First-principles data

We ran DFT-r2SCAN on a Ga atom (bonded to 4 O; 2.22 Å from the defect) at interstitial H (charge -1; as H on metal; nearest metals In at 1.9 Å, In at 2.1 Å, Ga at 2.2 Å, Zn at 3.0 Å and Zn at 3.1 Å) in a-In–Ga–Zn–O with cation ratio In:Ga:Zn = 5:1:3 (remark: such values missed their lab check; a learned potential made the glass; usually not the lowest form at this charge) and found that its ⁷¹Ga QCC (C_Q) is -13.3 MHz and its η (EFG) is 0.53.

When CH3CH2CH2 adsorbed on Ru(10-15) is calculated with rev-vdW-DF2, the shortest C–Ru bond length between adsorbate and surface is 2.17 Å, the shortest H–Ru bond length between adsorbate and surface is 1.86 Å, the d_max(C-C) within the adsorbate is 1.52 Å and the length of the C–H bond in the adsorbed state is 1.21 Å.

We ran DFT-r2SCAN on an O atom (bonded to 2 In; 3.81 Å from the defect) at an O vacancy (charge 0; the missing O was bonded to 3 In; nearest metals In at 1.8 Å, In at 2.0 Å, In at 2.0 Å, Ga at 3.2 Å and In at 3.6 Å) in amorphous InGaO_x (In/Ga = 1/1) (remark: such values missed their lab check; a learned potential made the glass) and found that its C_Q(¹⁷O) is 5.80 MHz and its η (EFG) is 0.66.

When the first intermediate in the aqueous cleavage of the Si-N bond of Si(NH2)3-N(SiH3)2 (a cluster model of silicon nitride) by water (helped by NH4⁺) (3 further explicit waters, etchant at 1 mol/L, associative path; at this point: adduct) is calculated with B3LYP-D4/C-PCM, the length of the Si–N bond to the leaving group is 1.776 Å, the new Si–O bond length is 1.772 Å and the angle subtended at the central atom by the added group and the leaving group is 98 °.

We ran HSE06 on r²SCAN geometries on an O atom (bonded to 2 Ga and 2 Zn; 3.19 Å from the defect) at an O vacancy (charge 0; the missing O was bonded to 1 In, 1 Ga and 2 Zn; nearest metals Ga at 1.6 Å, Zn at 1.7 Å, In at 2.4 Å, Zn at 2.6 Å and Zn at 3.3 Å) in amorphous In-Ga-Zn oxide (In:Ga:Zn = 1:1:4) (remark: such values missed their lab check; a learned potential made the glass) and found that its C_Q(¹⁷O) is -2.17 MHz.

When a surface O atom (bonded to 3 Ir, and to Mg of the adsorbate; 0.1 Å above the adsorbate-free surface's top heavy atom) beside intact adsorbed MgCp2 on 0.25 ML O(fcc)/Ir(111)-(2×2) (at a coverage of 0.98/nm²) is calculated with RPBE ΔSCF on r²SCAN+rVV10 geometries (remark: its lab check passed, but had no case like this; partly dissociated, with a bond stretched by over 18%), the O 1s binding energy (referenced to the Fermi level, calibrated to one measured line) is 530.42 eV.

When the reaction [C6H5N]H* + MoO2Br2 → [C6H5N]MoO2Br* + HBr at a full inhibitor layer of aniline (bound by aniline + OH* → C6H6N* + H2O; 4.5 per nm²), less one molecule per cell, on amorphous Al2O3 with 7.2 OH per nm² (1.11 nm² cell, gas at 10 Pa) is calculated with transition-state theory on optB88-vdW//r²SCAN+rVV10 (remark: not checked against measurements; one patch of a glass that a learned potential made; the slab has a lower form; with estimated vibrations), the activation energy of the reaction from the adsorbed state, from the local Arrhenius slope at 400 °C is 1.06 eV, the lg(k/s⁻¹) for the reaction starting from the adsorbed state, 400 °C is 5.2, the log10(k_−1/s⁻¹) for the reverse step at 400 °C is 9.2 and the log10 of the reactive sticking coefficient at 400 °C is -7.1.

We ran optB88-vdW//rev-vdW-DF2 on the reaction CH2CH* → C2H2* + H* on Ni(111) (remark: not checked against measurements) and found that its energy change of the surface reaction, each species adsorbed on its own is -0.59 eV.

We ran LAK on interstitial H in a stack of orthorhombic Hf0.5Zr0.5O2 between W(001) electrodes with 6.0 more O per nm² (at an areal concentration of 7.5 × 10¹³ cm⁻² in the electrode's outer atomic plane at interface 1) (remark: one site in one model; not checked against measurements) and found that its defect formation energy at the electrode Fermi level, referenced to H2 molecules is -0.21 eV.

When gaseous TaO(OMe) (name: methoxooxotantalum) is calculated with B2GP-PLYP-D3(BJ)//ωB97X-D3(BJ), the Eel(S = 1) − Eel(S = 0) is 0.37 eV.

We ran PBE0-D3(BJ) on the gas-phase reaction B(OiPr)3 → B(OiPr)2 + OiPr and found that its r(B-O), leaving ligand, reactant geometry is 1.364 Å, its total Mayer-Wiberg bond order to the leaving ligand is 1.07, its reciprocal of the compliance constant of the bond that breaks is 602 N/m, its atoms-in-molecules (AIM) charge on the leaving ligand in the reactant is -0.79 e and its electronic dissociation energy with fragments kept at their geometries in the reactant is 570 kJ/mol.

When a C atom (in CH3Al; bonded to 3 H and Al) of reacted AlHMe2 (split into CH4Al (on Si) and CH3 (on Si)) on bare Si(100) p(2×2) surface with tilted dimers (at a coverage of 0.85/nm²) is calculated with HSE06 ΔSCF on r²SCAN+rVV10 geometries (remark: its lab check passed, but had no case like this; other products may be lower), the C 1s core-electron binding energy (CEBE) from the adsorbate-free substrate's vacuum level on a scale anchored to one measured line is 288.76 eV.

We ran DLPNO-CCSD(T)/CBS//B3LYP-D4 plus ωB97M-V/SMD solvation on aqueous-phase oxidation of Si(OH)F2-H at the Si-H bond by the HO2⁻ anion (stepwise oxidative pathway, 1 M etchant, 3 added explicit waters) (remark: this method missed its lab check; the change with temperature is unreliable) and found that its log10 of the pseudo-first-order Eyring rate constant per bond in s⁻¹ at 80 °C and 1 mol/L etchant is 1.7.

We ran rev-vdW-DF2 on solid Mg(thd)2(en) (molecular crystal, space group P-1, 4 formula units per primitive cell, an ordered model of a disordered crystal) (remark: this method missed its lab check on differences between like compounds; this functional's sublimation energies depend on the pseudopotentials) and found that its sublimation energy excluding zero-point and thermal contributions is 160.6 kJ/mol, its molar enthalpy of sublimation at T = 298 K, taken as the electronic sublimation energy minus 2RT is 155.6 kJ/mol, its rigid-molecule static sublimation energy (in-crystal molecular geometry) is 177.9 kJ/mol and its molecular relaxation energy (gas-phase minimum minus isolated molecule at its crystal geometry) is -17.3 kJ/mol.

When an O atom (in ClMoO2; bonded to Mo, and to Zn of the surface) of the adsorbed product of the step O-H* + MoO2Cl2 → O-MoO2Cl* + HCl on hydroxylated wurtzite ZnO(0001), with 5.6 bridging OH per nm² (coverage 0.92 per nm²) is calculated with r²SCAN ΔSCF on r²SCAN+rVV10 geometries (remark: its lab check passed, but had no case like this; the slab has an unscreened polarization field; the slab's own field lowers the top's lines by roughly 0.2 eV against the substrate's; the product may have lower forms), the initial-state term of ΔEB(O 1s) relative to the substrate line is 0.39 eV.

We ran ωB97M-V//ωB97X-D3(BJ) on the gas-phase dissociation InMe(PH3)⁻ → In(PH3) + CH3⁻ (remark: not checked against measurements; more diffuse functions might bind the anion more) and found that its dissociation energy at 0 K is 2.30 eV.

When an ordered monolayer of the phosphonic acid C18H39O3P (R-PO(OH)2 → RPO3H* + H*, R = octadecyl, H* on a surface anion) on WO3(001) (monoclinic, clean surface) (3.69 molecules/nm², 2 per cell) is calculated with rev-vdW-DF2 (remark: this kind of calculation missed its lab check; such changes were mostly too negative; protons moved, so the layer isn't quite the equation's product), the work function shift ΔΦ on coating (vacuum-level step, excluding band bending) is -1.99 eV.

We ran r²SCAN+rVV10 on a slab model of the tetragonal HfO2 (001) surface (P42/nmc, free-standing, 6 cation layers) (clean slab, indexed to a 3.6 × 3.6 × 5.2 Å bulk cell) (remark: not checked against measurements) and found that its effective coordination number in cation layer 1 from the surface, averaged over both faces is 4.6, its effective coordination number in cation layer 2 from the surface, averaged over both faces is 5.8 and its effective coordination number in cation layer 3 from the surface, averaged over both faces is 6.3.

We ran dielectric-dependent range-separated hybrid r²SCAN on W-site Sn in free-standing 2H-WS2 single layer (remark: such values missed their lab check) and found that its (-/2-) thermodynamic transition level above the valence band edge is 2.46 eV, its (-/2-) thermodynamic transition level below the conduction band edge is 0.46 eV and its charge-state transition energy E(-1/-2) on the absolute vacuum scale is -3.97 eV.

We ran rev-vdW-DF2 on the reaction Ti(HCl)(NH2)* → Ti(NH2)* + HCl* on N/Ti-terminated TiN(100) (remark: this method missed its lab check; freeing the products takes more than this barrier; a reactant or product has no intact minimum) and found that its forward barrier Ea,fwd, referenced to the adsorbed reactant is 0.43 eV.

We ran PBEsol on r²SCAN+rVV10 geometries on a slab model of the tetragonal HfO2 (101) surface (P42/nmc, free-standing, 6 cation layers) (indexed using lattice constants 3.6 × 3.6 × 5.2 Å, uncoated, 1 V_O and 2 Hf-site Y per lateral cell of 45 Å², dopants confined to the outermost cation plane) (remark: not checked against measurements; the doped film is only metastable) and found that its E_sol vs. Y2O3 (bixbyite, consumed) and HfO2 (monoclinic, released) is -0.797 eV per Y and its dopant-induced shift in the vacuum-level step ΔE_vac (dopant side minus far side) is -0.14 eV.

When H_i in a-In-Ga-Zn-O (In:Ga:Zn = 1:3:2) (mean over the 5 sites having 1 Ga and 1 Zn as neighbours) is calculated with DFT-HSE06 (remark: a learned potential made the glass; not checked against measurements; in r2SCAN it would probably ionise first at some sites), the lowest saddle-point energy relative to the initial site for one H hop between metals, q = -1 is 0.83 eV.

When an ordered monolayer of the thiol C6H5F9S (R-SH → RS* + ½ H2, R = 1H,1H,2H,2H-perfluorohexyl) on W(110) (clean surface) (2.36 molecules/nm², 1 per cell) is calculated with optB88-vdW on rev-vdW-DF2 geometries (remark: not checked against measurements), the monolayer formation energy per molecule from the uncoated substrate and the vapor (negative values favorable) is -2.99 eV.

We ran PBEsol ΔSCF on r²SCAN+rVV10 geometries on a surface Mg atom (bonded to 5 O, and to O of the adsorbate; 0.1 Å above the adsorbate-free surface's top heavy atom; one of 2 alike) beside reacted HCOOH (split into CHO2 (on Mg) and H (on O)) on bare MgO (100) substrate (at a coverage of 0.71/nm²) (remark: its calibration, in a metal, may not carry over; other products may be lower) and found that its Mg 2p3/2 core-electron binding energy (CEBE) from the adsorbate-free substrate's vacuum level on a scale anchored to one measured line is 53.70 eV.